- loss of one Cl atom from adsorbed SiH2Cl to the surface, forming SiH2* and Cl*, on Si-terminated NbSi2(10-12): r²SCAN+rVV10//rev-vdW-DF2 (remark: the same calculation in rev-vdW-DF2 missed its lab check) ETS − EIS, with the adsorbed reactant as initial state 0.30 eV
- the reaction Mo(C6H6)(CO)2* → Mo(C6H6)(CO)* + CO* on Mo(110): r²SCAN+rVV10//rev-vdW-DF2 (remark: the same calculation in rev-vdW-DF2 missed its lab check; the saddle has no imaginary mode on a rigid slab; the barrier may be too low, as DFT didn't follow the whole path) ETS − EIS, with the adsorbed reactant as initial state 0.63 eV